First-principles data

formula; symmetry; case; theory; vacuum work function [eV]
KPdTe; P4/nmm; (001) surface; r2SCAN+rVV10; 1.85